First-principles data

Q: What does PBEsol+U+V (each end's U and V by linear response) give for lithium manganese(III,IV) oxide (LiMn₂O₄) (space group Imma) (element: Li)?
A: The average open-circuit voltage (OCV) for full lithium removal at the PBEsol+U+V level is 4.38 V.

Task: estimate the PBEsol+U+V (each end's U and V by linear response) result for LiMnF₄ (space group P2₁/c) (element: Li).
Answer: average open-circuit voltage (OCV) for full lithium removal at the PBEsol+U+V level 6.21 V